the transition state for the gas-phase ligand-exchange reaction RuOF4 + Zn(C2H5)2 → RuO(C2H5)F3 + Zn(C2H5)F (on the singlet potential energy surface) was studied in ωB97X-V, where its breaking Ru–F bond length equals 1.87 Å, its Mayer bond order of the scissile ruthenium–fluorine bond equals 0.72, its breaking Zn–C bond length equals 2.02 Å, its Mayer bond order of the scissile zinc–carbon bond equals 0.77, its r(Ru–C) for the bond being formed equals 2.85 Å and its Mayer bond order of the developing ruthenium–carbon bond equals 0.27.
the insertion channel of the gas-phase SiF2 + RuOF4 reaction leading to RuO(SiF3)F3 was studied in ωB97X-D3(BJ), where its length of the reacting Ru–F bond in the first reactant equals 1.83 Å, its Mayer bond order in reactant 1 of the Ru–F bond involved in the reaction equals 0.83 and its Hirshfeld charge of Ru in the first reactant equals 1.00 e.
the gas-phase protolysis Ru(NH2)2F3 + NH3 → Ru(NH2)3F2 + HF was studied in ωB97X-D3(BJ), where its length of the reacting Ru–F bond in the first reactant equals 1.91 Å, its Mayer bond order in reactant 1 of the Ru–F bond involved in the reaction equals 0.79, its Hirshfeld charge of Ru in the first reactant equals 0.81 e, its r(H-N) for the reacting bond of reactant 2 equals 1.01 Å and its Mayer bond order in reactant 2 of the H–N bond involved in the reaction equals 1.00.